formula  symmetry  case  theory  remark  result
non-crystalline Ta₂O₅ with 4.7 surface OH groups per square nanometer  -  reaction [C2H3O2]* + MoO2Cl2 → Cl* + [C2H3O2]MoO2Cl* at a full inhibitor layer of acetic acid (bound by AcOH + OH* → C2H3O2* + H2O; 3.9 per nm²), 1.27 nm² cell  HSE06-D3(BJ)//r2SCAN+rVV10  not checked against measurements; a lower path may exist; one patch of a glass that a learned potential made; the reference layer relaxed to a lower form; the slab has a lower form; the top may be a constrained point on the way into the layer  apparent activation energy relative to the separated reactants -0.73 eV
cubic boron arsenide  -  Cl-on-As substitution  DFT-r2SCAN  -  nearest-neighbour distance dNN of Cl (neighbour: B), charge +2 2.21 Å; displacement of Cl from the lattice site in charge state +2 0.06 Å
diffusion of the Si self-interstitial in bulk C54 TiSi2  -  -  rev-vdW-DF2  the same calculation in r2SCAN missed its lab check  migration energy 0.08 eV
methyl-terminated amorphous SiO₂ with residual OH (2.8 Si-CH₃ and 1.4 OH per nm²), a model of SiOCH  -  reaction O-H* + RuCpEt(CO)2 → O-Ru(C5H5)(CO)2* + C2H6 (RuCpEt(CO)2 = dicarbonyl(cyclopentadienyl)(ethyl)ruthenium) at a full inhibitor layer of (dimethylamino)trimethylsilane (bound by SiMe3(NMe2) + H* → SiC3H9* + C2H7N; 0.7 per nm²), 1.45 nm² cell  HSE06-D3(BJ)//r2SCAN+rVV10  not checked against measurements; one patch of a glass that a learned potential made; the slab may have a lower form  reaction energy before product desorption, relative to the separated reactants 0.06 eV; overall energy change of reaction from isolated reactants to isolated products 0.36 eV
attack of H₃PO₄ on Si(OH)₃-OSn(OH)₃ (a cluster representing tin silicate) that breaks the Si–O bond in water  -  3 further explicit waters, etchant at 1 mol/L, associative path  ωB97M-V/C-PCM//B3LYP-D4  this method missed its lab check; includes the metal's uptake of water; the metal may hold too few waters; forms with a further bridge, which can be much lower, were left out  free energy of the pre-reaction complex with respect to the isolated reactants at 25 °C -42.2 kJ/mol; Gibbs energy of activation Δ‡G for TS1 measured from the isolated reactants (formation of the Si-O bond, 25 °C) -7.7 kJ/mol; relative free energy ΔG of the adduct IM1 at 25 °C (separated reactants taken as zero) -16.5 kJ/mol; G(TS2) − G(separated reactants) for H transfer at 25 °C -2.6 kJ/mol; G(INT2, adduct) − G(separated reactants) at 25 °C -9.8 kJ/mol; Gibbs free energy of the third intermediate (adduct) relative to the separated reactants at 25 °C 7.7 kJ/mol
the Σ5 (430)/(100)[001] asymmetric tilt grain boundary in bcc W  -  -  LAK + Landauer transport  the same calculation in r2SCAN missed its lab check  resistance-area product 1.70 fΩ m²; mean reflection coefficient for electrons arriving from the (430) grain 53.9 %; mean reflection coefficient for electrons arriving from the (100) grain 57.9 %; specific Landauer conductance (per unit area) 0.3290 ×10¹⁵ S/m²
am-Ga₂O₃  -  O atom (neighbours Ga at 1.81 Å (which has 5 O), Ga at 1.90 Å (6 O), Ga at 2.23 Å (5 O)), defect-free, quenched sample 3  r2SCAN ΔSCF  not checked against measurements; a learned potential made the glass  O 1s BE shift vs. mean O BE of the defect-free film -1.10 eV
Be-alloyed rock-salt MgO containing 1 Be in place of Mg per 16 formula units  -  (001) film clamped to the lattice of VN, space group Cm, pseudocubic axes a ≤ b  r2SCAN+rVV10  this method missed its lab check; r2SCAN+rVV10 missed a lab check of how strain shifts anatase's soft mode  soft-mode frequency along the a axis 500 cm-1; soft-mode frequency along the b axis 500 cm-1; c-axis soft-mode frequency 356 cm-1; Δε_soft/ε_ion along a 0.19; soft-mode share of the b-axis lattice permittivity 0.19; soft-mode dielectric strength normalised to the sum over all polar phonons (E ∥ c) 0.26
orthorhombic Hf0.5Zr0.5O2 between W(001) electrodes with 6.0 more O per nm²  -  O atom (bonded to 2 W at 2.07 to 2.54 Å and 2 Zr at 2.09 to 2.18 Å; 1.7 Å into the orthorhombic Hf0.5Zr0.5O2 from the electrode's outer plane that the polarization points towards) in a stack  PBEsol ΔSCF on r2SCAN geometries  atoms' shifts narrowly missed their lab check; one small model of the interface; the stack has a lower, rebuilt form; the oxide's binding energies are probably too high  oxygen 1s photoelectron binding energy Eb below the Fermi level, calibrated to one experimental reference line 530.85 eV
Cl-covered Ge(111)  -  reaction GeH4(g) + Cl* → H* + GeH3Cl(g) (exchange with a surface group; the two bonds swap partners) at a surface Ge atom, 1.25 nm² cell  rev-vdW-DF2//r2SCAN+rVV10  not checked against measurements  activation barrier relative to the adsorbed state 1.65 eV; TS energy vs. separated reactants 1.52 eV; reverse reaction barrier relative to the adsorbed product state 1.74 eV; max(Ej − Ei) over all states i and later states j of the reaction path, including the desorbed state 1.65 eV
HfO₂ in non-crystalline form  -  reaction Hf-O + HBr → Hf-Br + H-O of one molecule with one Hf-O bond, at one 2.17 Å bond picked for a low transition state, with the attacked Hf bonded to 7 O, and the leaving O to 4 Hf at angles of 101°, 106° and 130° to the bond  r2SCAN+rVV10  a learned potential made the glass; other bonds change too; the molecule splits at another bond first; the attacked bond doesn't fully break  ZPE correction to ΔE_rxn (relative to the separated gas molecule and glass) 0.17 eV
ordered Hf₀.₅Zr₀.₅O₂  Pc, monoclinic  pair made of an O-site vacancy and a N-on-O substitution, polar orthorhombic phase, Hf and Zr in alternate (001) planes, charge 0, spin 1/2, on the O site with 1 Hf and 2 Zr at a mean 2.11 Å and the O site with 2 Hf and 2 Zr at a mean 2.19 Å, about C1 symmetry, nucleus: Zr with 6 O at 2.10 to 2.22 Å, with the most spin  r2SCAN on HSE06 geometries  -  quadrupole interaction constant eQV_zz/h for zirconium-91 -53.9 MHz; integrated spin magnetization in the atom's Voronoi volume 0.310 electrons
splitting of the Zn(OH)(H₂O)₂-OGa(OH)₂(H₂O) cluster at its Zn-O linkage by HF₂⁻ in aqueous medium (model for IGZO, ITO and other In, Ga, Zn or Sn oxides)  -  3 further explicit waters, etchant at 1 mol/L, an alternative to the lowest path found, a path on which the metal first binds the new group  r2SCAN-D4/SMD//B3LYP-D4  this method missed its lab check; the metal has fewer neighbors than in many solids, so may react far more easily than its film; the metal may hold too few waters; ωB97M-V's barriers on metals are below measured ones; forms with a further bridge, which can be much lower, were left out  Gibbs energy of activation at 25 °C taken as the largest increase from the reactants or any preceding minimum 19.3 kJ/mol
Mo(CH3C(CH2)(CH3)N) adsorbed on Mo(111)  -  -  rev-vdW-DF2  -  minimum Mo(ads)-Mo(surf) bond distance 2.44 Å; shortest C-Mo distance (adsorbate C, surface Mo) 2.42 Å; shortest N-Mo distance (adsorbate N, surface Mo) 2.06 Å; d(Mo–C) in the adsorbate 2.31 Å; max. C-C bond length (adsorbate) 1.56 Å; d(Mo–N) in the adsorbate 2.10 Å
cyclo[C(CH₂CH₃)(SiI)CHCHCHCH](a) → cyclo[C(CH₂CH₃)(Si)CHCHCHCH](a) + I(a) step on a CoSi₂(111) slab with Si termination  -  -  harmonic transition-state theory on r2SCAN+rVV10//rev-vdW-DF2  the same calculation in rev-vdW-DF2 missed its lab check on barriers; the saddle has no imaginary mode on a rigid slab; an earlier saddle may be higher  log₁₀ of the forward rate constant kf (s⁻¹) at 200 °C 9.3; log₁₀ of the forward rate constant kf (s⁻¹) at 300 °C 10.2; log₁₀ of the forward rate constant kf (s⁻¹) at 400 °C 10.8; log10 of the backward rate constant in site⁻¹ s⁻¹ at 300 °C and unit coverages 4.0
phosphosilicate glass with one P to eight Si (modelled as Si32P4O74)  -  one Ne atom  r2SCAN+rVV10  not checked against measurements; the glass is a bond-switching model; in some cells the top is approximate, as no saddle converged  median activation energy of permeability for 5 model cells (peak of the lowest-barrier path across the glass, gas-phase reference) 0.27 eV; E_top − E_gas for permeation, ZPE included (highest point of the easiest path through the glass above the free-gas level, 5-cell median) 0.29 eV; median Ea for diffusion (highest transition state on the easiest route through the glass vs. the most stable site, n = 5 cells) 0.42 eV; diffusion activation barrier ED with zero-point vibrational energy (deepest well to the highest point on the easiest path through the amorphous matrix, median for 5 cells) 0.44 eV